chalcopyrite silver aluminium sulfide
functional: mBEEF
theoretical width of the largest electronic gap close to EF: 2.755 eV
theoretical E_LUMO − E_HOMO: 2.755 eV
experiment: band gap = 3.13 eV (chalcopyrite)

(100) CsAlH2 surface (Cmcm), 14.8 Å slab
functional: HSE06
theoretical smallest direct gap: 0.546 eV

KSrBr3 (Cmcm), chlorine-on-bromine substitution (Cl_Br) (next to 2 K and 2 Sr), 1/18 substitution
functional: HSE06
theoretical width of the largest electronic gap close to EF: 5.516 eV
theoretical E_LUMO − E_HOMO: 5.516 eV

TiIrCuAl (F-43m)
functional: PBEsol
ΔEf: -0.65 eV/atom